Compound; Space group; Method; Remark; Result
Ag3Ni2O6; C2/m; r2SCAN; -; calculated electronic band gap 0.00 eV
orthorhombic ZnNbF₆; Pmn2₁; r2SCAN; the magnetic order is undecided; net magnetization 0.12 μ_B/atom
triclinic Gd₂PdAuSe₅; P1; r²SCAN+rVV10; the magnetic order is undecided; "maximum magnetic moment on an individual atom 7.01 μ_B; magnetisation μ0M 0.76 T; magnitude of the spin polarization at the Fermi level 14 %; energy of the lowest non-ferromagnetic order relative to the ferromagnetic state 0.0 meV per magnetic atom"
orthorhombic RbBeNbO₄; Pna2₁; r2SCAN; -; "mass density 3.67 g cm⁻³; energy above the convex hull of competing phases 70 meV/atom; cohesive energy 5.90 eV/atom"